DFT results

According to G0W0 with spin-orbit coupling, CdHfN2 (P3m1) has a calculated band gap of 2.02 eV.
At the HSE06 hybrid DFT level, CaCrO4 (I41/amd) shows a calculated band gap of 3.84 eV.